Computed values

Q: What does WC give for Cs5RbBr6 [P2/m] (remark: without LO-TO splitting)?
A: The highest zone-center phonon is 99 cm⁻¹.